[rVV10] CrPd₂O₆ (#12): net spin moment = 0.2 μB per atom
[HSE06] ZrTiAg, (100) slab, about 9 Å thick, with lithium in place of the outermost silver: net spin moment = 0.3 μB per atom
[WC] L12 Fe3Ni (Pm-3m), (111) surface, 4.0 Å film: net spin moment = 2.2 μB per atom
[r2SCAN] Hf2FeCo4Ni2 (C2): net spin moment = 0.9 μB per atom
[PBEsol] BaCaFeN₂ (#12) (remark: not the ground state): net spin moment = 0.4 μB per atom
[HSEsol] Tl2ReBr6 (C2/m), sheet, 1 layer (remark: not the ground state): net spin moment = 0.3 μB per atom
[LDA] FeNi₄, (100) slab, ~7 Å thick ({211} of the parent cubic lattice), outermost Ni replaced by Pt: net spin moment = 1.0 μB per atom
[HSE06] FeMoO₄Cl (#129) (remark: not the ground state): net spin moment = 0.7 μB per atom
[PBEsol] VTaO₄ (#14), (001) facet, slab thickness = 10.0 Å: net spin moment = 0.3 μB per atom
[HISS] SrCo₂Sb₂ (#139), (101) facet, slab thickness = 12.0 Å: net spin moment = 0.8 μB per atom
[r2SCAN+rVV10] CoCrAs₂ (#31), (100) facet, slab thickness = 3.5 Å: net spin moment = 1.0 μB per atom
[WC] MnZn2N3 (Cmc21), (100) surface, 9.4 Å film (remark: not the ground state): net spin moment = 0.3 μB per atom
[HSE06] EuCu₂Al (#12): net spin moment = 1.8 μB per atom
[r2SCAN+D4] CuAsF₅ (#15), 2D form, 2L (remark: not the ground state): net spin moment = 0.1 μB per atom
[r2SCAN+SOC] K₂MnH₆ (#225), (110) facet, slab thickness = 5.7 Å: net spin moment = 0.3 μB per atom
[vdW-DF] NiF3 (R-3), (11-20) surface, 9.6 Å film: net spin moment = 0.2 μB per atom
[r2SCAN+SOC] ThCr2Si2-type NdCo₂P₂: net spin moment = 0.9 μB per atom
[LDA] VSnS4 (Imma), (110) surface, 4.9 Å film: net spin moment = 0.0 μB per atom
[r2SCAN] FeCoPt (#187), (11-20) facet, slab thickness = 4.1 Å: net spin moment = 1.8 μB per atom
[PBEsol] Y₂Co₃Ge (#194), (10-10) facet, slab thickness = 9.0 Å: net spin moment = 0.2 μB per atom
[PBEsol] Mo₂VO₆ (#136), (001) facet, slab thickness = 8.3 Å: net spin moment = 0.1 μB per atom
[PBEsol] MnPdP (P4/nmm), (100) surface, 5.4 Å film: net spin moment = 0.7 μB per atom
[HSE06] Ag₂CrO₂, (10-10) slab, thickness ≈ 10 Å: net spin moment = 0.6 μB per atom
[LDA] FePd₂Cu (#123), (110) facet, slab thickness = 7.7 Å: net spin moment = 0.9 μB per atom